Simulation summary

1. NbMoN2 (P-6m2), -1% biaxial strain in the (0001) plane: r2SCAN atomic volume 10 Å³ per atom
2. NbW2MoSi8 (P2/m, #10), ε_biax = +1.5% in the (010) plane: LDA atomic volume 14 Å³ per atom
3. Hf2Cr3CN4 (R-3m, #166): PBEsol atomic volume 10 Å³ per atom
4. VW2MoSi8 (P2/m, #10): PET-MAD-S 1.6 (machine-learned potential) atomic volume 13 Å³ per atom
5. LaAlH6 (R-3m, #166), ε_biax = +1% in the (0001) plane: MACE-MPA-0+D3(BJ) (machine-learned potential) atomic volume 10 Å³ per atom
6. HgZnS2 (P3m1), at 6 GPa: LDA atomic volume 20 Å³ per atom
7. TiTaS4 (P-3m1, #164): r2SCAN+rVV10 atomic volume 19 Å³ per atom
8. Li2BiNbO6 (P4/m, #83), pressurized to 4 GPa: SevenNet-0 (machine-learned potential) atomic volume 12 Å³ per atom